r2SCAN+rVV10 gives tetragonal CuMnAs(001) covered by CsCl-type NdZn(100) a work per unit area to separate the interface into two free surfaces of 3.58 J/m2, a smallest cross-interface atomic separation of 2.44 angstrom and a contact potential difference V_CPD of -0.43 eV.
r2SCAN+rVV10 gives P63/mmc MoS2(0001) on P42/ncm AuBr(001) a work per unit area to separate the interface into two free surfaces of 0.24 J/m2, a smallest cross-interface atomic separation of 3.31 angstrom and an interface dipole Δ of 0.06 eV.
r2SCAN+rVV10 gives hexagonal AgCoO₂(101̄0) covered by tetragonal Sr₂TiO₄(110) a work per unit area to separate the interface into two free surfaces of 0.89 J/m2, a smallest cross-interface atomic separation of 1.85 angstrom and an interface dipole Δ of -0.63 eV.
r2SCAN+rVV10 predicts that hexagonal Ti(0001) covered by hexagonal Ta₅N₆(0001) has a work per unit area to separate the interface into two free surfaces of 5.26 J/m2, a smallest cross-interface atomic separation of 2.07 angstrom and a contact potential difference V_CPD of -0.70 eV.
r2SCAN+rVV10 gives bilayer WS2 (group 160) (remark: this method failed a lab check: work of separation) an energy per unit area required to separate the layers of 0.339 J/m2.
r2SCAN+rVV10 gives Pnma Sb2Se3(100) on R-3m NaInS2(10-14) a work per unit area to separate the interface into two free surfaces of 0.30 J/m2, a smallest cross-interface atomic separation of 2.85 angstrom and an interface dipole Δ of -0.07 eV.
r2SCAN+rVV10 gives cubic TaIr₃(111) covered by C15 YPt₂(111) a work per unit area to separate the interface into two free surfaces of 4.37 J/m2, a smallest cross-interface atomic separation of 2.57 angstrom and a contact potential difference V_CPD of -1.69 eV.
r2SCAN+rVV10 predicts that a Cu(111) coating on Ti-terminated 211 MAX-structured Ti₂AlC(0001) (remark: this method failed its lab check) has a reversible work per unit area to separate the interface into two free surfaces of 4.22 J/m2, a work of adhesion (capped at twice the metal surface energy) of 3.71 J/m2 and a Young's contact angle of 0 deg.
r2SCAN+rVV10 predicts that cubic Si(100) covered by tetragonal LiOH(001) has a work per unit area to separate the interface into two free surfaces of 0.20 J/m2, a smallest cross-interface atomic separation of 2.48 angstrom and an interface dipole Δ of -0.78 eV.
r2SCAN+rVV10 gives ferroelectric orthorhombic ZrO₂(100) covered by HfO₂(010) (Pbca) a work per unit area to separate the interface into two free surfaces of 3.61 J/m2, a smallest cross-interface atomic separation of 2.03 angstrom and an interface dipole Δ of -0.14 eV.
r2SCAN+rVV10 gives trigonal Ti₂O(011̄1) covered by monoclinic NbSb₂(201̄) a work per unit area to separate the interface into two free surfaces of 2.28 J/m2, a smallest cross-interface atomic separation of 2.71 angstrom and a contact potential difference V_CPD of 1.22 eV.
r2SCAN+rVV10 gives monoclinic MgMoO₄(010) covered by rhombohedral SrCN₂(112̄0) a work per unit area to separate the interface into two free surfaces of 0.70 J/m2, a smallest cross-interface atomic separation of 2.17 angstrom and an interface dipole Δ of -1.08 eV.